Calculated properties

formula	system	theory	remark	result
W(110) surface covered by half a monolayer of oxygen on triply coordinated sites in a (2×1) pattern	reaction Hf(NMe2)4 → Hf(NMe2)3* + NMe2* (Hf(NMe2)4 = tetrakis(dimethylamido)hafnium) at a full inhibitor layer of butanethiol (bound by BuSH → C4H9S* + ½ H2; 5.3 per nm²), cell footprint 1.70 nm²	rev-vdW-DF2//r²SCAN+rVV10	not checked against measurements; from a constrained structure, not a true saddle	transition-state energy relative to the separated reactants 6.03 eV; E$_{TS}$ − E$_{IS}$, with the adsorbed state as initial state (IS) 6.53 eV
clean (110) facet of Cu	MoO2Cl2 adsorbed, cell footprint 1.08 nm²	r²SCAN+rVV10	a structure isn't fully relaxed	adsorption-induced dipole moment per cell, positive if its positive end points away from the surface -0.36 e Å; ΔWF upon adsorption 0.53 eV; ZPE correction to E$_{ads}$ 0.00 eV; entropy change on adsorption (harmonic approximation, 250 °C, 1 bar) -184 J/(mol K)
clean CoSi$_{2}$(111) whose top three atomic planes are Si, Co and Si, in that order	reaction HfCl4 → HfCl3* + Cl* at a full inhibitor layer of butanethiol (bound by BuSH → C4H9S* + H*; 3.6 per nm²), cell footprint 1.10 nm²	optB88-vdW//r²SCAN+rVV10	not checked against measurements	energy change of reaction from isolated reactants to adsorbed products -0.07 eV
wurtzite CoO(0001) with 5.7 bridging OH per nm² (a model of cobalt's native oxide)	reaction C6H11O* + H2 → C6H12O + H* at a full inhibitor layer of 3-hexyne (bound by hexyne + H* → C6H11*; 2.8 per nm²), 1.40 nm² cell	r²SCAN+rVV10	-	ZPE correction to E$_{TS}$ (reference: separated reactants) 0.10 eV
a-Si$_{3}$N$_{4}$ surface bearing 4.3 NH$_{2}$ groups and 4.3 NH groups per nm²	reaction [C8H17O3P]H* + Ru(EtCp)2 → [C8H17O3P]Ru(EtCp)* + EtCpH (Ru(EtCp)2 = bis(ethylcyclopentadienyl)ruthenium) at a full inhibitor layer of octylphosphonic acid (bound by OctPO3H2 + NH2* → PC8H18O3* + NH3; 4.3 per nm²), less one molecule per cell,, 10 Pa gas pressure, 1.16 nm² cell	transition-state theory on optB88-vdW//r²SCAN+rVV10	not checked against measurements; its edge-sharing tetrahedra may be unusually reactive; one patch of a glass that a learned potential made; the reference layer relaxed to a lower form; the separated products may be too high; the slab has a lower form; with estimated vibrations	k$_{B}$ T² d ln k$_{des}$/dT for the gaseous product at 250 °C 1.91 eV; decadic logarithm of the rate constant for release of the gaseous product from the surface in s⁻¹ at 250 °C 0.3
clean (0001) facet of Ru	HfCl4 adsorbed on a full inhibitor layer of benzenethiol (bound by PhSH → C6H5S* + ½ H2; 1.9 per nm²), cell footprint 1.57 nm²	rev-vdW-DF2//r²SCAN+rVV10	not checked against measurements	E$_{ads}$ of the molecule (negative = bound) -0.73 eV
a-SiO$_{2}$ with a surface OH coverage of 4.1 per nm²	reaction O-H* + MoCl5 → O-MoCl4* + HCl at a full inhibitor layer of (dimethylamino)dimethyl(octyl)silane (bound by SiMe2(nOct)(NMe2) + H* → SiC10H23* + C2H7N; 2.8 per nm²), less one molecule per cell,, 10 Pa gas pressure, 1.45 nm² cell	transition-state theory on r²SCAN+rVV10	not checked against measurements; one patch of a glass that a learned potential made; the reference layer relaxed to a lower form; the slab has a lower form; with estimated vibrations	log10(r$_{net}$ / s⁻¹) per site at 250 °C, competing reactions neglected -1.1; log10(r$_{net}$ / s⁻¹) per site at 400 °C, competing reactions neglected -1.4; log10(r$_{net}$ / s⁻¹) per site at 550 °C, competing reactions neglected -1.5
amorphous HfO2 with 6.7 OH per nm²	reaction HfCl4 → HfCl3* + Cl* at a full inhibitor layer of benzoic acid (bound by PhCOOH + OH* → C7H5O2* + H2O; 5.0 per nm²), 1.19 nm² cell	HSE06-D3(BJ)//r²SCAN+rVV10	not checked against measurements; a higher saddle may lie on the way; one patch of a glass that a learned potential made	transition-state energy relative to the separated reactants 2.02 eV; E$_{TS}$ − E$_{IS}$, with the adsorbed state as initial state (IS) 2.56 eV; transition-state energy difference between the inhibited and uninhibited surfaces (inhibited − uninhibited, each at its best site) 4.39 eV
model native oxide of Mo: a-MoO$_{3}$, 4.1 OH nm⁻²	reaction O-[C4H12NSi]* + MoCl5 → O-MoCl4* + [C4H12NSi]Cl at a full inhibitor layer of bis(dimethylamino)dimethylsilane (bound by SiMe2(NMe2)2 + H* → SiC4H12N* + C2H7N; 2.0 per nm²), less one molecule per cell,, cell footprint 1.46 nm²	r²SCAN+rVV10	not checked against measurements; one patch of a glass that a learned potential made	energy change of reaction from isolated reactants to adsorbed products -0.48 eV; reaction energy including product desorption, relative to the separated reactants 0.27 eV
W native oxide, modeled as a-WO$_{3}$ with 4.1 OH/nm²	H2O adsorbed on a full inhibitor layer of 3-hexyne (bound by hexyne + H* → C6H11*; 2.7 per nm²), cell footprint 1.46 nm²	r²SCAN+rVV10	this method missed its lab check on layers' densities and losses; one patch of a glass that a learned potential made	E$_{ads}$ of the molecule (negative = bound) -0.46 eV
H/Si(100)-(2×1) at one H per dimer atom	reaction MoO2Cl2 → MoO2Cl* + Cl* (opening one of the surface's Si-Si bonds), 10 Pa gas pressure, 1.18 nm² cell	transition-state theory on optB88-vdW//r²SCAN+rVV10	r2SCAN+rVV10 missed its lab check on sticking probabilities; a lower path may exist; a lower, reacted state exists; a spin crossing wasn't calculated; other bonds change too; the product can fall back, so it assumes a further step that takes 1 s; with estimated vibrations	log10(r$_{net}$ / s⁻¹) per site at 150 °C, competing reactions neglected -12.9; log10(r$_{net}$ / s⁻¹) per site at 250 °C, competing reactions neglected -13.1; log10(r$_{net}$ / s⁻¹) per site at 350 °C, competing reactions neglected -13.2; log10(r$_{net}$ / s⁻¹) per site at 450 °C, competing reactions neglected -13.2
TiN(111) terminated by a full O overlayer where the next N plane would sit, with one H per three O	bis(acetylacetonato)dicarbonylruthenium adsorbed, 10 Pa gas pressure, 1.62 nm² cell	transition-state theory on rev-vdW-DF2//r²SCAN+rVV10	not checked against measurements	log10(equilibrium coverage) of the molecularly adsorbed species at 250 °C, as a fraction of sites and with reactions neglected -10.0